In2Al3P3As2 (Imm2, orthorhombic), (100) slab, 8.1 Å thick film by r²SCAN+D3(BJ)-ATM => electron affinity 4.1 eV
InAlCl6, S on the Cl site (S(Cl)) in a sheet, site fraction 1/24 by HSE06 (remark: doubtful) => electron affinity 5.9 eV
Rb2VSe5 (C2), (001) surface, 14.8 Å film by r²SCAN+rVV10 (remark: not the ground state) => electron affinity 4.1 eV
Hg3Zn2SeTe4 (Imm2, orthorhombic), (010) slab, 8.9 Å thick film by r2SCAN => electron affinity 4.1 eV
Cs2RhF4Cl2 (I4/mmm), (100) surface, 10.4 Å film by r²SCAN+D3(BJ)-ATM => electron affinity 6.3 eV
RbHgTlCl6 (P312, trigonal), (11-20) slab, 3.4 Å thick film by HSE06 => electron affinity 4.0 eV
Sc2TiO5 (Cmcm), (001) surface, 5.0 Å film by HSE03 => electron affinity 1.4 eV
Sr4CaO5 (I4/m), (001) surface, 10.1 Å film by r²SCAN+D3(BJ) => electron affinity 0.8 eV